First-principles data

Calculations on a single Cu adatom on Co(0001) with 0.25 ML Au substituted into the top layer with RPBE (remark: the added element's arrangement is assumed) yield a distance to the nearest Co atom (at the easiest hop's saddle) of 2.27 Å, a height above the clean surface's outermost atom (at the easiest hop's saddle) of 1.57 Å, a Bader charge (at the easiest hop's saddle) of 0.17 e and a magnitude of its Hirshfeld spin moment (at the easiest hop's saddle) of 0.04 μB.